{"compound": "HfIrPt", "space_group": "Cmcm", "method": "r2SCAN", "mean Bader charge (Hf) [e]": 1.85, "mean Bader charge (Ir) [e]": -1.09, "mean Bader charge (Pt) [e]": -0.76}
{"compound": "Rb2PdCl2F4", "space_group": "I4/mmm", "method": "r2SCAN", "mean Bader charge (Rb) [e]": 0.91, "mean Bader charge (Pd) [e]": 1.58, "mean Bader charge (Cl) [e]": -0.43, "mean Bader charge (F) [e]": -0.63}
{"compound": "Ba2PdSn2", "space_group": "C2/m", "method": "r2SCAN", "mean Bader charge (Ba) [e]": 1.20, "mean Bader charge (Pd) [e]": -0.95, "mean Bader charge (Sn) [e]": -0.73}
{"compound": "Sr2MnUS5", "space_group": "Cmc21", "method": "r2SCAN", "mean Bader charge (Sr) [e]": 1.56, "mean Bader charge (Mn) [e]": 1.18, "mean Bader charge (U) [e]": 2.08, "mean Bader charge (S) [e]": -1.28}
{"compound": "Ca3FeAlSi3O12", "space_group": "Ia-3", "method": "r²SCAN+U", "mean Bader charge (Ca) [e]": 1.61, "mean Bader charge (Fe) [e]": 2.00, "mean Bader charge (Al) [e]": 2.61, "mean Bader charge (Si) [e]": 3.30, "mean Bader charge (O) [e]": -1.61}
{"compound": "Ti5Ta2Rh", "space_group": "Fmm2", "method": "r2SCAN", "mean Bader charge (Ti) [e]": 0.88, "mean Bader charge (Ta) [e]": -1.15, "mean Bader charge (Rh) [e]": -2.10}
{"compound": "Ca2W2N5", "space_group": "C2/m", "method": "r2SCAN", "mean Bader charge (Ca) [e]": 1.52, "mean Bader charge (W) [e]": 2.35, "mean Bader charge (N) [e]": -1.55}
{"compound": "La2Ni3RuGe4", "space_group": "P-4m2", "method": "r2SCAN", "mean Bader charge (La) [e]": 1.54, "mean Bader charge (Ni) [e]": -0.43, "mean Bader charge (Ru) [e]": -0.58, "mean Bader charge (Ge) [e]": -0.31}
{"compound": "Sc3IrGa5", "space_group": "P-62m", "method": "r2SCAN", "mean Bader charge (Sc) [e]": 1.54, "mean Bader charge (Ir) [e]": -1.79, "mean Bader charge (Ga) [e]": -0.57}
{"compound": "BaScPt", "space_group": "P4/nmm", "method": "r²SCAN+rVV10", "mean Bader charge (Ba) [e]": 1.04, "mean Bader charge (Sc) [e]": 1.48, "mean Bader charge (Pt) [e]": -2.52}
{"compound": "Y3BS2", "space_group": "Fddd", "method": "r2SCAN", "mean Bader charge (Y) [e]": 1.79, "mean Bader charge (B) [e]": -2.33, "mean Bader charge (S) [e]": -1.52}
{"compound": "LiBa3IrO6", "space_group": "C2/c", "method": "r2SCAN", "mean Bader charge (Li) [e]": 0.91, "mean Bader charge (Ba) [e]": 1.55, "mean Bader charge (Ir) [e]": 1.93, "mean Bader charge (O) [e]": -1.24}
{"compound": "Y3NiGa3Ge2", "space_group": "P-62m", "method": "r2SCAN", "mean Bader charge (Y) [e]": 1.59, "mean Bader charge (Ni) [e]": -0.84, "mean Bader charge (Ga) [e]": -0.30, "mean Bader charge (Ge) [e]": -1.52}
{"compound": "Sn4Te3S", "space_group": "Pmn21", "method": "r²SCAN+rVV10", "mean Bader charge (Sn) [e]": 0.76, "mean Bader charge (Te) [e]": -0.68, "mean Bader charge (S) [e]": -1.01}
{"compound": "NbPt2Cu", "space_group": "Pmmn", "method": "r2SCAN", "mean Bader charge (Nb) [e]": 1.62, "mean Bader charge (Pt) [e]": -0.87, "mean Bader charge (Cu) [e]": 0.11}
{"compound": "TiSiTe6", "space_group": "C2/m", "method": "r²SCAN+rVV10", "mean Bader charge (Ti) [e]": 1.44, "mean Bader charge (Si) [e]": 0.37, "mean Bader charge (Te) [e]": -0.30}